- Tl2MgCaCl6 (space group R-3, rhombohedral): N12 (remark: doubtful: it includes the strain energy of another functional's geometry) heat of formation -1.6 eV per atom
- HgW8 (space group I4/mmm, tetragonal): r²SCAN wavenumber of the lowest-lying optical phonon at the Brillouin zone centre (negative if imaginary) 65.03 cm-1
- W2TaSi6 (space group C222, orthorhombic): r²SCAN DOS near EF (about ±0.2 eV) 0.229 states/eV per atom
- trifluorophosphine sulfide (PSF3) (space group Pmn21, orthorhombic): rVV10 mh* (harmonic average over directions) 1.991 m_0, Voigt–Reuss–Hill shear modulus 5.30 GPa, Hill-averaged Young's modulus 13.25 GPa, ν_VRH 0.251
- SrPdCuGe2 (space group I-4m2), at 4 GPa: r²SCAN average volume per atom 18 Å^3/atom
- PdPt4La (space group P-6m2, hexagonal): PBEsol bulk modulus B0 195 GPa
- Al2AgAu2Sr (space group P-3m1, trigonal): r²SCAN 300 K lattice-scattering resistivity in the basal plane 6.906 μΩ·cm, 300 K lattice-scattering resistivity along c 143.0 μΩ·cm, dimensionless electron–phonon coupling λel-ph 0.252, electron mean free path (EMFP) at 300 K 17.69 nm
- Al2TeS4 (space group C2/m, monoclinic): HSE06+D3 theoretical Eg^dir 2.668 eV